Calculated properties

DD-PBE0 on HSE06 geometries run on h-BN, nitrogen-site oxygen neighboring boron-site silicon, at the measured lattice, charge -1, spin 1/2, about C1 symmetry, nucleus: B with 3 N at 1.42 to 1.46 Å, 2.58 Å from the atom with the most spin (remark: this charge is never the stable one) finished: isotropic component of the boron-11 hyperfine interaction = 7.19 MHz, ¹¹B anisotropic hyperfine constant b (A∥ = a + 2b) = 0.71 MHz, ¹¹B nuclear quadrupole coupling eQV_zz/h = 3.73 MHz, Voronoi spin population of the atom = 0.008 electrons